Computed values

Q: What does SevenNet-0 (machine-learned potential) give for AlPt5Hf (P4/mmm)?
A: The enthalpy of formation is -0.94 eV/atom.

Q: What does HSE06 give for Zn4RuMn (P4/mmm) (remark: doubtful: the cell isn't fully relaxed)?
A: The electronic DOS in a window of about ±0.2 eV centered on the Fermi energy is 0.320 states/eV per atom, the spin polarization near the Fermi level is -36.97 % and the highest spin moment of any atom is 4.316 Bohr magnetons.

Q: What does LDA give for Ru2HfP2 (I4/mmm)?
A: The electronic DOS in a window of about ±0.2 eV centered on the Fermi energy is 0.341 states/eV per atom.

Q: What does MACE-MPA-0 (machine-learned potential) give for TiLuNO2 (I212121)?
A: The minimum optical phonon frequency ω_min at the Γ point (imaginary modes negative) is -94.24 1/cm.

Q: What does HSE06 give for Ag2Pd (P-3m1)?
A: The electronic DOS in a window of about ±0.2 eV centered on the Fermi energy is 0.265 states/eV per atom.

Q: What does PBEsol give for 6H-SiC (P63mc) (+1% biaxial strain in the (10-10) plane, other dimensions held)?
A: The static dielectric constant κ is 10.7.
In experiments on unstrained SiC (6H, P63mc), the static permittivity is 10.2 (low frequency).

Q: What does r2SCAN give for Cu2Se (Pn-3m)?
A: The minimum optical phonon frequency ω_min at the Γ point (imaginary modes negative) is -30.70 1/cm.

Q: What does HSE06 give for zirconium silicate (ZrSiO4) (F-43m) (using the TiSiO4 cell parameters)?
A: The average distance from each atom to its closest neighbor is 1.603 Å and the Zr-site bond length averaged over the 4 nearest neighbours is 1.855 Å.

Q: What does PBEsol give for InGaV2O8 (C2/m) (remark: without LO-TO splitting)?
A: The highest-frequency Γ mode without LO–TO splitting is 939 1/cm.

Q: What does r2SCAN-L give for AuRhSc2 (P4/mmm)?
A: The electronic DOS in a window of about ±0.2 eV centered on the Fermi energy is 0.707 states/eV per atom and the ⟨vF⟩ is 4.719 10⁵ m/s.

Task: estimate the PBEsol result for SnSr2O2SeS (Cm) (biaxially strained by +1% in the (100) plane).
Answer: atomic volume 20.6 Å³ per atom

Task: estimate the HSE06 result for strontium orthosilicate (Sr2SiO4) (Fddd).
Answer: electron band mass 0.43 m_0